{"compound": "Fe2O3", "space_group": "I212121, orthorhombic", "method": "r2SCAN+U", "energy gain of the most stable spin configuration, collinear or otherwise, over ferromagnetic alignment [meV per magnetic atom]": 275}
{"compound": "MnO2", "space_group": "I4/m", "method": "r2SCAN+U", "energy gain of the most stable spin configuration, collinear or otherwise, over ferromagnetic alignment [meV per magnetic atom]": 21}